We ran DFT (r2SCAN) on ScCrSi (Pnma) and found that its quadrupole coupling size (Cr) is 2.73 MHz, its highest NQR line (Cr) is 1.43 MHz, its field gradient Vzz (Si) is -0.66 ×10²¹ V/m² and its field gradient's asymmetry (Si) is 0.81.

We ran r2SCAN+U on Cs2CeCo2O6 (R-3m) and found that its quadrupole coupling size (Co) is 91.8 MHz, its highest NQR line (Co) is 19.7 MHz, its field gradient Vzz (O) is 2.54 ×10²¹ V/m², its field gradient's asymmetry (O) is 0.94, its quadrupole coupling size (O) is 1.57 MHz and its highest NQR line (O) is 0.420 MHz.

When BaB2Se6 (Cmce) is calculated with DFT (r2SCAN), the quadrupole coupling size (B) is 0.140 MHz and the highest NQR line (B) is 0.080 MHz.

When La₈As₃NS₃ (R3̄m) is calculated with r2SCAN+rVV10, the quadrupole coupling size (N) is 0.032 MHz, the highest NQR line (N) is 0.024 MHz, the field gradient Vzz (S) is -0.90 ×10²¹ V/m², the field gradient's asymmetry (S) is 0.31, the quadrupole coupling size (S) is 1.51 MHz and the highest NQR line (S) is 0.768 MHz.

When Pt₂NiAl (P4/mmm) is calculated with DFT (r2SCAN), the quadrupole coupling size (Al) is 0.715 MHz and the highest NQR line (Al) is 0.215 MHz.

When SrCaAsBr (R3m) is calculated with r2SCAN+rVV10, the quadrupole coupling size (Ca) is 2.26 MHz, the highest NQR line (Ca) is 0.484 MHz, the field gradient Vzz (As) is 3.97 ×10²¹ V/m², the field gradient's asymmetry (As) is 0.00, the quadrupole coupling size (As) is 29.9 MHz and the highest NQR line (As) is 14.9 MHz.

When BaPdAl₃ (Cmcm) is calculated with DFT (r2SCAN), the quadrupole coupling size (Pd) is 80.3 MHz and the highest NQR line (Pd) is 23.9 MHz.

We ran DFT (r2SCAN) on Cu₄ScS₄ (I4̄2m) and found that its quadrupole coupling size (S) is 4.21 MHz and its highest NQR line (S) is 2.11 MHz.